Calculated properties

With r²SCAN, we obtain for Mg2Zr (I4/mmm) a magnetic moment of 0.00 μB per atom.
Calculations on Ge4LiSc4 (Pnma, no. 62) with r²SCAN yield a magnetic moment of 0.00 μB per atom.